InAlGaSe3 in Cm, #8 was studied in HSE06+D3, where its calculated band gap E_g equals 1.9 eV.
Within WC, Ta10Ge5Si in I422 is found to have a density of states within about 0.4 eV of the Fermi energy of 0.401 states/eV per atom.
Ga substituting for Zn in MgZnS2 in Pmc21 (1 in 8) was studied in DFT-r2SCAN, where its lattice parameter a equals 3.945 Å, its cell parameter along the b axis equals 6.801 Å, its unit-cell edge length c equals 6.364 Å, its mean distance between the dopant and its 4 nearest neighbours equals 2.485 Å and its per-atom volume change ΔV/V_0 equals 1.322 %.
Within HSE06+D3(BJ), a Bi dopant on a Sn site in Hf2ZrSnSe8 in P3m1, #156 (substitution level 1/4) (remark: doubtful: it includes the strain energy of another functional's geometry) is found to have a ΔE_sub of 1.3 eV.
ordered Cu2Zn0.5Cd0.5O4 in F-43m, #216 was studied in DFT-r2SCAN, where its density ρ equals 6.170 g/cc, its average nearest-neighbor distance equals 1.988 Å, its lattice parameter a equals 8.448 Å, its mean separation ⟨d⟩ between zinc and its 4 closest neighbors equals 1.993 Å and its mean separation ⟨d⟩ between cadmium and its 4 closest neighbors equals 2.099 Å.
A neutral Au-on-Ag antisite defect in Au5AgSb in P4/mmm, #123 (supercell of 28 atoms) was studied in MS-B86bl, where its density of states within about 0.4 eV of the Fermi energy equals 0.366 states/eV per atom.
Within DFT-r2SCAN, a (100) slab of β-AgGaO2 (film 13.6 angstroms in thickness) is found to have a surface energy of 1.0 J m⁻².
A Sr dopant on a Ca site (3-fold site) in Ca5Au2 in P-1, #2 (substitution level 1/20) was studied in DFT-PBEsol, where its ΔE_sub equals 0.1 eV.
La3As2S in P-3m1, #164 was studied in optPBE-vdW, where its calculated band gap E_g equals 0.0 eV.
Within DFT-PBEsol, a neutral Ge vacancy (site 3 of 3) in ordered BaIn0.5Ga1.5Ge2 in P-4m2, #115 (30-site supercell, all Δμ = 0 relative to the elemental phases) is found to have a defect formation enthalpy ΔH_f of 0.9 eV.
Within HISS, a (100) slab of Cs2CaI4 in I4/mmm, #139 (film 15.1 angstroms in thickness) is found to have a calculated band gap E_g of 4.9 eV.
In4BSb5 in Cm, #8 was studied in DFT-r2SCAN, where its lattice parameter a equals 7.720 Å, its cell parameter along the b axis equals 22.32 Å and its unit-cell edge length c equals 4.426 Å.
A (010) slab of TiW2NbO8 in Cmm2, #35 (film 3.4 angstroms in thickness) was studied in DFT (LDA) (remark: doubtful: it includes the strain energy of another functional's geometry), where its surface energy equals 1.5 J m⁻².
A K dopant on a Ti site in Ti2C in I41/amd, #141 (substitution level 1/16) was studied in DFT-PBEsol, where its density of states within about 0.4 eV of the Fermi energy equals 0.662 states/eV per atom.
Within WC, a neutral As-on-Ga antisite defect (site 2 of 3) in Ga3P2As in Cc, #9 (36-site supercell, all Δμ = 0 relative to the elemental phases) (remark: doubtful: it includes the strain energy of another functional's geometry) is found to have a defect formation enthalpy ΔH_f of 2.4 eV.
A (001) slab of TiRh2 in Pnma, #62 (film 15.6 angstroms in thickness) was studied in r2SCAN+SOC, where its vacuum work function equals 4.4 eV.
The (101) surface of AuCuIn4 in P4/mmm (7.4 Å film) was studied in DFT-PBEsol (remark: doubtful), where its density of states within about 0.2 eV of the Fermi energy equals 0.483 states/eV per atom.
Within DFT-r2SCAN, NdIr2Ge2 in P4/nmm, #129 (remark: doubtful: the cell isn't fully relaxed) is found to have a density of states within about 0.2 eV of the Fermi energy of 1.150 states/eV per atom, a spin polarization P close to the Fermi level of 55.04 % and a highest spin magnetic moment among all atomic sites of 3.323 μ_B.
A thin film exposing the (11-20) face of PtNiO2 (roughly 7 angstroms thick, using the ordered phase's crystallographic axes, outermost nickel atoms replaced by chromium) was studied in DFT-PBEsol, where its magnetic moment per atom equals 0.4 μB per atom.
Within DFT-r2SCAN, a Li dopant on an Ag site in La2NiAgZn in P21/m, #11 (25% Li doping) is found to have a density of states within about 0.4 eV of the Fermi energy of 0.740 states/eV per atom.
Within DFT-HSE06, an Al dopant on a Ga site in In2GaAs3 in P21, #4 (substitution level 1/4) is found to have a calculated widest band gap in the vicinity of the Fermi level of 0.764 eV and a calculated highest occupied to lowest unoccupied eigenvalue gap of 0.764 eV.
Within BEEF-vdW, MgY2Ag in Fm-3m, #225 is found to have a density of states within about 0.4 eV of the Fermi energy of 1.095 states/eV per atom.
Within HISS, a B dopant on a S site in NbS in P3m1, #156 (substitution level 1/18) is found to have a density of states within about 0.4 eV of the Fermi energy of 0.447 states/eV per atom.
A (001) slab of BaZnSn2 in Cmcm, #63 (film 7.1 angstroms in thickness) was studied in DFT-HSE06, where its calculated band gap E_g equals 0.0 eV.
The (10-11) surface of MgFe6Ge4 in R-3m (8.4 Å film) was studied in DFT-PBEsol, where its vacuum work function equals 3.6 eV.
Within LAK, a Ru dopant on a Ta site in BaTa2O6 in P-31m, #162 (16.7% Ru doping) is found to have a net spin magnetization integrated over the cell of 3 μ_B and a highest spin magnetic moment among all atomic sites of 2.235 μ_B.
A Mo dopant on a Nb site (site 3 of 5) in Nb14VSn in P4/mmm, #123 (substitution level 1/28) was studied in DFT-HSE06 (remark: doubtful: it includes the strain energy of another functional's geometry), where its ΔE_sub equals -0.1 eV.
A (110) slab of MnCoO4 in Imma, #74 (film 4.0 angstroms in thickness) was studied in DFT-PBEsol, where its vacuum work function equals 5.9 eV.
A neutral O vacancy (site 4 of 7) in ThTa2O7 in P-1, #2 (supercell of 40 atoms) was studied in DFT-PBEsol (remark: doubtful: it relaxed to a cell whose proportions differ from the given one's by over 8%), where its net spin magnetization integrated over the cell equals 0.667 μ_B and its highest spin magnetic moment among all atomic sites equals 0.073 μ_B.
Y4SnSbS2 in P2/m, #10 was studied in DFT-HSE06, where its calculated band gap E_g equals 0.0 eV.
A thin film exposing the (10-11) face of MgSnP (roughly 8 angstroms thick, using the ordered phase's crystallographic axes, outermost tin atoms replaced by silicon) was studied in DFT-PBEsol, where its density of states within about 0.2 eV of the Fermi energy equals 0.489 states/eV per atom.
A Sb dopant on a Mg site in SrMg2H6 in P4/mmm, #123 (substitution level 1/8) was studied in SCAN (remark: doubtful: it includes the strain energy of another functional's geometry), where its ΔE_sub equals 3.9 eV.